Calculations on CuMnP2Se6 in P1 with r2SCAN+rVV10 yield a ρ of 4.80 g cm⁻³, an energy above the convex hull of competing phases of 3 meV atom⁻¹, an E_coh of 3.41 eV atom⁻¹ and a density of states at the Fermi energy of 0.19 per eV per atom.
Calculations on Mn2RuAl in F-43m with r²SCAN yield a ρ of 7.12 g cm⁻³, an energy above the convex hull of competing phases of 17 meV atom⁻¹, an E_coh of 4.47 eV atom⁻¹ and a density of states at the Fermi energy of 0.34 per eV per atom.
With r²SCAN, we obtain for ScNi2 in Fd-3m a magnetization M of 0.00 μB per atom.
Calculations on Cd2MnTe3 in P3m1 with r²SCAN yield a γ at τ_max of 32 % and an ideal shear strength on the (001) plane along the a axis of 2.07 GPa.
With PET-MAD, by classical dynamics at 300 K, we obtain for Cu2GeSeS2 in Cmc21 (temperature: 1200) a linear thermal expansion coefficient at room temperature from molecular dynamics with a universal interatomic potential of 13.8 10⁻⁶/K.
With diffusion Monte Carlo on cohesion (with LDA's fixed nodes), we obtain for Na4Sr2SiP4 in Cc a DMC atomization energy per atom of 3.14 eV atom⁻¹.
Calculations on YAl3N4 in Cm with r²SCAN yield a magnetization M of 0.00 μB per atom.
With r2SCAN+DMFT at 600 K with a fixed double counting, we obtain for Ta2Fe3Ge in P63/mmc (double counting: fixed, kelvin: 600) a magnetic-ion character at the poorer band edge in DMFT, set to 0 if gapless or if a wide band determines the gap of 0.00 %.
Calculations on NaBeAsO4 in R3 with r²SCAN yield a magnetization M of 0.00 μB per atom.
Calculations on Fe5Ni4 in I4/mmm with r²SCAN yield a highest magnetic moment on any atom of 3.00 Bohr magnetons, a magnetisation μ_0M of 1.95 T, an unsigned degree of spin polarisation at E_F of 32 % and an energetic preference for ferromagnetism over the lowest-lying alternative ordering of 103 meV per magnetic atom.
With r2SCAN+rVV10, we obtain for Na2PdP2O7 in C2/c a shear modulus of 26.4 GPa and an E-modulus of 67.6 GPa.
Calculations on the (111) surface of Mg3AlN in Pm-3m with r²SCAN yield a work function Φ of 4.18 eV.
Calculations on Fe5AlSi4 in P212121 (double counting: fixed, bands: r2scan, kelvin: 600) with r2SCAN+DMFT at 600 K with a fixed double counting yield a magnetic-ion character at the poorer band edge in DMFT, set to 0 if gapless or if a wide band determines the gap of 0.00 % and a site-averaged persistent magnetic moment μ_Fe in DMFT of 0.25 Bohr magnetons.
With r2SCAN+U, we obtain for CaVSiO5 in P21/c a magnetization M of 0.00 μB per atom.
Calculations on GeV4S8 in F-43m with r²SCAN yield a ΔE_f of -1.04 eV atom⁻¹.
Calculations on InVO2 in C2/m with r2SCAN+U yield a volume per atom of 13.0 Å³ per atom.
With HSE, we obtain for wolframite-type ZnWO4 a theoretical band-gap energy of 4.41 eV.
With r²SCAN, we obtain for the (211) surface of LiGeBO4 in I-4 (remark: may be polar) a γ_surf of 1.51 J m⁻².
Calculations on Al5Sb3Te3 in Pmm2 with derived from r2SCAN and from the RPA on the volume (on r2SCAN's orbitals) yield a RPA-induced shrinkage of 1.4 %.
Calculations on MgSc2O4 in Fd-3m with r²SCAN yield a bulk modulus B_0 of 156 GPa.
Calculations on MgCu2-type ThRu2 (no spin) with r²SCAN yield a shear modulus of 8.6 GPa and an E-modulus of 25.3 GPa.
Calculations on TmCuMo2O8 in C2/c with r²SCAN (remark: 4f moments left out) yield a magnetization M of 0.00 μB per atom.
Calculations on a (110)-oriented surface of MgCd2S3 in Cmc21 with r²SCAN yield a γ_surf of 0.49 J m⁻².
With r²SCAN, we obtain for AgZnGaTe3 in Cm a bulk modulus B_0 of 47 GPa.